Simulation summary

clean TiN(100), C atom (bonded to H and 2 C) of intact adsorbed hexafluoroacetylacetone (enol), coverage = 0.86/nm2 / r2SCAN ΔSCF on r2SCAN+rVV10 geometries (remark: its lab check passed, but had no case like this; at best metastable, as a reacted form is lower) / C 1s core-level binding energy relative to EF (calibrated against one experimental peak): 284.87 eV
C substituting for one Si atom at a depth of 5.1 Å in Si-terminated PtSi(011), cell edges b₀ < a₀ < c₀, C sits off the site in the optimized structure / rev-vdW-DF2 / C height above the topmost atoms of the clean surface: -3.19 angstrom / shift of C from its lattice site: 2.14 angstrom / shortest C–Si distance: 1.84 angstrom / shortest C–Pt distance: 2.03 angstrom / partial charge on C from Bader analysis: -1.43 e / Δr_max (host atoms): 0.49 angstrom